DFT results

An O atom (bonded to 1 In, 1 Ga and 1 Zn; to 1 In, 1 Ga and 2 Zn without the defect; 3.29 Å from the defect) at interstitial H (charge +1; as a hydroxyl; nearest metals Ga at 2.4 Å, Zn at 2.4 Å, Zn at 2.5 Å, Zn at 2.8 Å and Ga at 2.9 Å) in InGaZnO4 with an amorphous structure was studied in HSE06 on r²SCAN geometries (remark: such values missed their lab check; a learned potential made the glass), where its ¹⁷O quadrupole coupling C_Q (eQV_zz/h) equals 5.65 MHz.